crystal  space group  theory  CBM effective mass [m_e]
Mg2ZrSiO6  R3  RPBE  1.10